Calculated properties

When L12 Fe3Ni (Pm-3m, #221) is calculated with rSCAN (remark: doubtful: it includes the strain energy of another functional's geometry), the alloy formation energy referenced to the Fm-3m phases of iron and nickel is -258.9 meV/atom.